First-principles data

amorphous Al2O3 with 7.2 OH per nm², dichlorodimethylsilane adsorbed, 1.11 nm² cell, gas at 10 Pa / transition-state theory on r²SCAN+rVV10 (remark: not checked against measurements; one patch of a glass that a learned potential made; the slab has a lower form) / log10 of the equilibrium fractional coverage by the intact molecule at 250 °C, ignoring reactions: -5.4
bare (111) face of copper, (cyclopentadienyl)tris(dimethylamido)hafnium adsorbed on a full inhibitor layer of benzotriazole (bound by benzotriazole → C6H4N3* + ½ H2; 4.7 per nm²), less one molecule per cell,, 1.48 nm² cell, gas at 10 Pa / transition-state theory on optB88-vdW//r²SCAN+rVV10 (remark: not checked against measurements; with estimated vibrations) / log10 of the equilibrium fractional coverage by the intact molecule at 250 °C, ignoring reactions: -6.0
bare (0001) face of ruthenium, RuO4 adsorbed on a full inhibitor layer of acetic acid (bound by AcOH → C2H3O2* + ½ H2; 7.6 per nm²), 1.57 nm² cell, gas at 10 Pa / transition-state theory on rev-vdW-DF2//r²SCAN+rVV10 (remark: not checked against measurements; each molecule is taken to wait as the bound ion; the adsorbed precursor is ionized, so this holds only at about one per cell; with estimated vibrations) / log10 of the equilibrium fractional coverage by the intact molecule at 250 °C, ignoring reactions: -2.2
Cu2O(100) with 5.6 bridging OH per nm² (a model of copper's native oxide), WF6 adsorbed, 1.43 nm² cell, gas at 10 Pa / transition-state theory on HSE06-D3(BJ)//r²SCAN+rVV10 (remark: not checked against measurements) / log10 of the equilibrium fractional coverage by the intact molecule at 250 °C, ignoring reactions: -7.3
a-SiO₂ (4.1 OH/nm²), tetrakis(dimethylamido)hafnium adsorbed on a full inhibitor layer of CF3COOH (bound by CF3COOH + OH* → C2O2F3* + H2O; 3.4 per nm²), 1.45 nm² cell, gas at 10 Pa / transition-state theory on rev-vdW-DF2//r²SCAN+rVV10 (remark: not checked against measurements; one patch of a glass that a learned potential made; the slab has a lower form; with estimated vibrations) / log10 of the equilibrium fractional coverage by the intact molecule at 250 °C, ignoring reactions: -15.7
bare (110) face of tungsten, tetrakis(dimethylamido)hafnium adsorbed on a full inhibitor layer of butanoic acid (bound by nPrCOOH → C4H7O* + O* + ½ H2; 4.0 per nm²), 1.48 nm² cell, gas at 10 Pa / transition-state theory on optB88-vdW//r²SCAN+rVV10 (remark: not checked against measurements; with estimated vibrations) / log10 of the equilibrium fractional coverage by the intact molecule at 250 °C, ignoring reactions: -4.6
a-Si₂N₂O with NH₂, OH and NH surface densities of 1.7, 3.4 and 3.4 nm⁻², aniline adsorbed, 1.18 nm² cell, gas at 10 Pa / transition-state theory on ωB97M-V//r²SCAN+rVV10 (remark: not checked against measurements; one patch of a glass that a learned potential made; the slab has a lower form) / log10 of the equilibrium fractional coverage by the intact molecule at 250 °C, ignoring reactions: -5.8
amorphous TiO2 with 4.1 OH per nm², tetrakis(dimethylamido)hafnium adsorbed on a full inhibitor layer of aniline (bound by aniline + OH* → C6H6N* + H2O; 2.7 per nm²), less one molecule per cell,, 1.46 nm² cell, gas at 10 Pa / transition-state theory on rev-vdW-DF2//r²SCAN+rVV10 (remark: not checked against measurements; one patch of a glass that a learned potential made; with estimated vibrations) / log10 of the equilibrium fractional coverage by the intact molecule at 250 °C, ignoring reactions: -1.0
a-Si₃N₄ surface bearing 4.3 NH₂ groups and 4.3 NH groups per nm², tricarbonyl(trimethylenemethane)ruthenium adsorbed on a full inhibitor layer of methanesulfonic acid (bound by MeSO3H + NH2* → CH3SO3* + NH3; 3.4 per nm²), 1.16 nm² cell, gas at 10 Pa / transition-state theory on r²SCAN+rVV10 (remark: not checked against measurements; one patch of a glass that a learned potential made; the slab has a lower form; with estimated vibrations) / log10 of the equilibrium fractional coverage by the intact molecule at 250 °C, ignoring reactions: -7.9
a-HfO₂ (6.7 OH/nm²), SnCl4 adsorbed, 1.19 nm² cell, gas at 10 Pa / transition-state theory on rev-vdW-DF2//r²SCAN+rVV10 (remark: not checked against measurements; one patch of a glass that a learned potential made) / log10 of the equilibrium fractional coverage by the intact molecule at 250 °C, ignoring reactions: 0.0
bare (110) face of molybdenum, HfCl4 adsorbed on a full inhibitor layer of ethanol (bound by EtOH → C2H5O* + ½ H2; 5.9 per nm²), 1.54 nm² cell, gas at 10 Pa / transition-state theory on r²SCAN+rVV10 (remark: not checked against measurements; with estimated vibrations) / log10 of the equilibrium fractional coverage by the intact molecule at 250 °C, ignoring reactions: -9.5
bare (0001) face of cobalt, MoO2Cl2 adsorbed on a full inhibitor layer of 3-hexyne (bound by hexyne → C6H9* + ½ H2; 3.4 per nm²), less one molecule per cell,, 1.47 nm² cell, gas at 10 Pa / transition-state theory on r²SCAN+rVV10 (remark: not checked against measurements; the reference layer relaxed to a lower form; with estimated vibrations) / log10 of the equilibrium fractional coverage by the intact molecule at 400 °C, ignoring reactions: 0.0
TiN(111), with a full layer of O in the places of the next N, and H on one O in three, MoCl5 adsorbed on a full inhibitor layer of trimethoxy(propyl)silane (bound by Si(nPr)(OMe)3 + H* → SiC5H13O2* + CH4O; 1.8 per nm²), less one molecule per cell,, 1.62 nm² cell, gas at 10 Pa / transition-state theory on r²SCAN+rVV10 (remark: not checked against measurements; each molecule is taken to wait as the bound ion; the adsorbed precursor is ionized, so this holds only at about one per cell; with estimated vibrations) / log10 of the equilibrium fractional coverage by the intact molecule at 400 °C, ignoring reactions: 0.0
hydroxylated monoclinic ZrO2(-111), with 4.5 bridging OH per nm², tetrakis(dimethylamido)zirconium adsorbed on a full inhibitor layer of (dimethylamino)trimethylsilane (bound by SiMe3(NMe2) + H* → SiC3H9* + C2H7N; 3.0 per nm²), less one molecule per cell,, 1.33 nm² cell, gas at 10 Pa / transition-state theory on rev-vdW-DF2//r²SCAN+rVV10 (remark: not checked against measurements; with estimated vibrations) / log10 of the equilibrium fractional coverage by the intact molecule at 250 °C, ignoring reactions: -12.9
amorphous WO₃ with 4.1 OH/nm² (model of the native oxide on W), MoOCl4 adsorbed, 1.46 nm² cell, gas at 10 Pa / transition-state theory on r²SCAN+rVV10 (remark: not checked against measurements; one patch of a glass that a learned potential made) / log10 of the equilibrium fractional coverage by the intact molecule at 250 °C, ignoring reactions: -4.6
bare (111) face of iridium, (dimethylamino)trimethylsilane adsorbed, 1.02 nm² cell, gas at 10 Pa / transition-state theory on optB88-vdW//r²SCAN+rVV10 (remark: not checked against measurements) / log10 of the equilibrium fractional coverage by the intact molecule at 250 °C, ignoring reactions: -3.9